DFT results

Within RPBE//r2SCAN+rVV10, the reaction Hf(NH2)2* + F* + NH3(g) → Hf(NH2)3* + HF(g) at a top Hf atom (originally bonded to 6 F; already out on the surface, 6.3 Å from its lattice site) on m-HfO2(-111) fluorinated to 18.3 F per nm² (with surface reconstruction, 1.31 nm² surface cell) (remark: not checked against measurements; the surface has many rebuilt forms, and lower ones may exist; the surface is metastable, as it has a lower form) is found to have a ligand-uptake reaction energy of 0.87 eV. The reaction Hf(OCH3)2* + F* + CH3OH(g) → Hf(OCH3)3* + HF(g) at the added Hf atom (originally bonded to 6 F) on HfF4(100) with a single HfF4 unit added (1.52 nm^2 surface supercell) was studied in HSE06-D3(BJ)//r2SCAN+rVV10 (remark: not checked against measurements), where its ligand-uptake reaction energy equals 0.00 eV. The reaction Sc* + F* + CH3COOH(g) → Sc(CH3COO)* + HF(g) at a top Sc atom (originally bonded to 5 F) on fivefold site of ScF3(100) (1.62 nm^2 surface supercell) was studied in RPBE//r2SCAN+rVV10 (remark: not checked against measurements; includes a rearrangement of the surface), where its ligand-uptake reaction energy equals -0.24 eV. Within rev-vdW-DF2//r2SCAN+rVV10, the reaction Sn(dmae)2* + F* + Hdmae(g) → Sn(dmae)3* + HF(g) (dmae = 2-dimethylaminoethoxide) at a top Sn atom (originally bonded to 6 F) on SnF4 surface with (001) orientation (1.65 nm^2 surface supercell) (remark: not checked against measurements; a state may be metastable; crowded by its periodic images) is found to have a ligand-uptake reaction energy of -0.57 eV. The reaction Mg(CH3COO)* + Cl* + CH3COOH(g) → Mg(CH3COO)2* + HCl(g) at a top Mg atom (originally bonded to 5 Cl) on MgCl2(10-14) (1.56 nm² cell) was studied in RPBE//r2SCAN+rVV10 (remark: not checked against measurements), where its ligand-uptake reaction energy equals 0.35 eV. The reaction Ni(PMe3)* + PMe3(g) → Ni(PMe3)2* at a top Ni atom (originally bonded to 5 F) on NiF2 surface with (110) orientation (1.20 nm^2 surface supercell) was studied in r2SCAN+rVV10 (remark: not checked against measurements), where its ligand-uptake reaction energy equals 0.12 eV. The reaction Pb* + F* + C2H6(g) → Pb(C2H5)* + HF(g) at a top Pb atom (originally bonded to 7 F) on β-PbF2 (111) surface (1.35 nm^2 surface supercell) was studied in RPBE//r2SCAN+rVV10 (remark: not checked against measurements; may include a rearrangement of the surface), where its ligand-uptake reaction energy equals 4.26 eV. Within rev-vdW-DF2//r2SCAN+rVV10, the reaction Hf* + F* + HCOOH(g) → Hf(HCOO)* + HF(g) at a top Hf atom (originally bonded to 6 F) on a-HfOF2 (1.39 nm^2 surface supercell) (remark: not checked against measurements; one site of one small amorphous model) is found to have a ligand-uptake reaction energy of -0.19 eV. Within HSE06-D3(BJ)//r2SCAN+rVV10, the reaction Al* + F* + CH4(g) → Al(CH3)* + HF(g) at a top Al atom (originally bonded to 3 F and 3 O) on F-terminated α-Al2O3(0001) (10.2 F/nm²) (with surface reconstruction, 1.37 nm² surface cell) (remark: not checked against measurements; a state may be metastable; the surface has many rebuilt forms, and lower ones may exist) is found to have a ligand-uptake reaction energy of 1.77 eV. Within HSE06-D3(BJ)//r2SCAN+rVV10, the reaction Al(PMe3)* + PMe3(g) → Al(PMe3)2* at a top Al atom (originally bonded to 6 F) on α-AlF3(01-12) at the hexacoordinated surface site (1.92 nm^2 surface supercell) (remark: not checked against measurements; a state may be metastable) is found to have a ligand-uptake reaction energy of 0.64 eV. Within RPBE//r2SCAN+rVV10, the reaction La(Me2amd)2* + Cl* + H(Me2amd)(g) → La(Me2amd)3* + HCl(g) (Me2amd = N,N'-dimethylacetamidinate) at a top La atom (originally bonded to 8 Cl) on LaCl3(10-10) (1.96 nm² cell) (remark: not checked against measurements; a state may be metastable) is found to have a ligand-uptake reaction energy of 2.11 eV. The reaction Zn(hfac)* + F* + Hhfac(g) → Zn(hfac)2* + HF(g) at a top Zn atom (originally bonded to 5 F) on ZnF2(101) (1.32 nm² cell) was studied in HSE06-D3(BJ)//r2SCAN+rVV10 (remark: not checked against measurements; a state may be metastable), where its ligand-uptake reaction energy equals -0.09 eV. The reaction CaCl2* + TMEDA(g) → CaCl2(TMEDA)* (TMEDA = tetramethylethylenediamine) at a top Ca atom (originally bonded to 5 O) on CaO(100) at zero adsorbate coverage (1.37 nm^2 surface supercell) was studied in HSE06-D3(BJ)//r2SCAN+rVV10 (remark: not checked against measurements; a state may be metastable), where its ligand-uptake reaction energy equals -0.92 eV. Within ωB97M-V//r2SCAN+rVV10, the reaction Mg(dmae)* + Hdmae(g) → Mg(dmae)2* + H* (on O) (dmae = 2-dimethylaminoethoxide) at a top Mg atom (originally bonded to 5 O) on MgO(100) at zero adsorbate coverage (1.41 nm^2 surface supercell) (remark: not checked against measurements; a state may be metastable; crowded by its periodic images) is found to have a ligand-uptake reaction energy of -1.18 eV. The reaction La* + Hacnac(g) → La(acnac)* + H* (on O) (acnac = 4-iminopent-2-en-2-olate) at a top La atom (originally bonded to 6 O) on clean h-La2O3(0001) (1.20 nm^2 surface supercell) was studied in ωB97M-V//r2SCAN+rVV10 (remark: not checked against measurements), where its ligand-uptake reaction energy equals -1.60 eV. Within HSE06-D3(BJ)//r2SCAN+rVV10, the reaction Ge(hfac)* + Hhfac(g) → Ge(hfac)2* + H* (on O) at a top Ge atom (originally bonded to 5 O) on bare rutile GeO2(110) (1.43 nm² cell) (remark: not checked against measurements; a state may be metastable; sensitive to the slab's thickness) is found to have a ligand-uptake reaction energy of 0.66 eV. Within HSE06-D3(BJ)//r2SCAN+rVV10, the reaction Pd* + DME(g) → Pd(DME)* (DME = 1,2-dimethoxyethane) at a top Pd atom (originally bonded to 4 Cl) on (110) surface of α-PdCl2 (1.55 nm^2 surface supercell) (remark: not checked against measurements; a state may be metastable) is found to have a ligand-uptake reaction energy of 0.40 eV. Within RPBE//r2SCAN+rVV10, the reaction Fe* + F* + HBr(g) → FeBr* + HF(g) at a top Fe atom (originally bonded to 5 F) on fivefold site of FeF3(01-12) (1.33 nm^2 surface supercell) (remark: not checked against measurements; a state may be metastable) is found to have a ligand-uptake reaction energy of 0.06 eV. The reaction Ga(NMe2)* + F* + HNMe2(g) → Ga(NMe2)2* + HF(g) at a top Ga atom (originally bonded to 6 F) on GaF3 (01-12) facet at its site of sixfold coordination (2.01 nm^2 surface supercell) was studied in RPBE//r2SCAN+rVV10 (remark: not checked against measurements; a state may be metastable), where its ligand-uptake reaction energy equals 1.14 eV. The reaction Sn(acnac)2* + Hacnac(g) → Sn(acnac)3* + H* (on O) (acnac = 4-iminopent-2-en-2-olate) at a top Sn atom (originally bonded to 5 O) on (110)-oriented rutile SnO2 with a bare surface (1.29 nm^2 surface supercell) was studied in RPBE//r2SCAN+rVV10 (remark: not checked against measurements; a state may be metastable; crowded by its periodic images; sensitive to the slab's thickness), where its ligand-uptake reaction energy equals 0.07 eV.